Simulation summary

Q: What does HSE06 give for trigonal CsMgBiCl₆ (#149) (at a pressure of 3 GPa)?
A: The onset of strong absorption (10 per μm) is 5.108 eV, the reflectance at 589 nm is 8.787 %, the refractive index at 589 nm is 1.843, the extinction coefficient at 589 nm is 0.000, the refractive index at 193 nm is 2.415 and the extinction coefficient at 193 nm is 0.809.

Q: What does LDA give for tetragonal PtNi₆Cu (#123)?
A: The magnetic moment is 0.43 μB/atom.